Calculated properties

formula  symmetry  system  theory  remark  result  lab value
KCrF3  C2/m  (010) surface, ending in half a plane of K over F  r2SCAN+U  -  surface energy γ 0.43 J m⁻²  -
Fe6CoSi  P4/mmm  (100) slab, Fe3Si termination above Fe3Co  r2SCAN meta-GGA  -  work function 4.61 eV  -
CuHgSeBr  Pmma  Vac(Cu)  r2SCAN+rVV10 with HSE06 band edges  further charges may be stable  number of unpaired electrons (q = 0) 1; number of unpaired electrons (q = -1) 0.00  -
Lu0.25Gd0.75TaO4  P2/c  random alloy  r2SCAN meta-GGA  -  E_f -3.51 eV atom⁻¹  -
CeIn3  Pm-3m  (110) slab, 2 In termination above CeIn  r2SCAN meta-GGA  -  work function 3.98 eV  -
SrMg3SiN4  I41/a  Vac(Si)  HSE06 hybrid DFT  -  (4+/3+) transition level above the valence band 0.16 eV; (4+/3+) transition level below the conduction band 3.60 eV; (3+/2+) triple donor level above the valence band 0.98 eV; (3+/2+) triple donor level below the conduction band 2.78 eV; (2+/+) double donor level above the valence band 1.83 eV; (2+/+) double donor level below the conduction band 1.93 eV  -
stannite Ag2CdSnS4  -  F(S)  r2SCAN+rVV10 with HSE06 band edges  -  (+/−) transition level above the valence band 1.03 eV; (+/−) transition level below the conduction band 0.28 eV  -
Sr2Zr7O16  R-3  Li(Sr), at the allowed chemical potentials that minimize its formation energy  r2SCAN with HSE06 band edges  -  defect formation energy of the +2 charge state for E_F at the valence band edge -0.27 eV; defect formation energy of the +1 charge state for E_F at the valence band edge 0.71 eV; defect formation energy of the -1 charge state for E_F at the valence band edge 3.33 eV  -
PdPt2  I4/mmm  (001) slab, Pd termination above Pt and, on the other side, Pt termination above Pt  r2SCAN meta-GGA  -  average surface energy of the two slab faces 1.95 J m⁻²; average of the principal surface stresses (mean of both faces, tension positive) 2.7 N/m  -
Li2O2  P-62m  Cl(O), 2e (0, 0, 0.31), μ_i from equilibrium with the host's decomposition phases  r2SCAN with HSE06 band edges  -  defect formation energy of the +1 charge state for E_F at the valence band edge 1.93 eV; defect formation energy of the 0 charge state for E_F at the valence band edge 2.96 eV; defect formation energy of the -1 charge state for E_F at the valence band edge 4.50 eV  -
Ti3VC2  Imma  (110) slab, Ti termination above TiVC  r2SCAN meta-GGA  -  work function 3.99 eV  -
Ca7Ni4Sn13  P4/m  (131) slab, Ni termination above Ni and Sn  r2SCAN meta-GGA  -  surface energy γ 0.71 J m⁻²  -
ThCr2Si2-type ScCo2Si2  -  (103) slab, Co termination above Si  r2SCAN meta-GGA  -  Δz of surface Co (positive away from the slab center) -0.19 Å  -
Nb2Pd3Se8  Pbam  H(i)  r2SCAN with HSE06 band edges  -  number of unpaired electrons (q = +1) 0.00; number of unpaired electrons (q = 0) 1  -
BaLaAgSe2S  Cmcm  Zr(La)  r2SCAN+rVV10 with HSE06 band edges  further charges may be stable  (+/0) donor level above the valence band 1.80 eV; donor ionization energy (+/0) 0.51 eV  -
Cu2SiTe3  Cc  -  r2SCAN+rVV10  -  hull distance 21 meV/atom; cohesive energy per atom 3.52 eV atom⁻¹; volumetric mass density 5.82 g/cm³; ΔH_f (incl. SOC) -0.082 eV atom⁻¹  Cu2SiTe3 (phase not stated): density = 5.69 g/cm³ (300 K)